First-principles data

Formula & Functional & Remark & Result \\
\hline
MgAu(100) (Pm-3m)/Sc2Si2O7(110) (C2/m) interface & r2SCAN+rVV10 & this method failed a lab check: work of separation & W_sep 1.10 J/m² \\
Pnma Sb2S3(100) on Cc Cu2SiSe3(010) & r2SCAN+rVV10 & - & W_sep 0.307 J/m²; minimum interfacial distance 2.24 Å; interface dipole -0.823 eV \\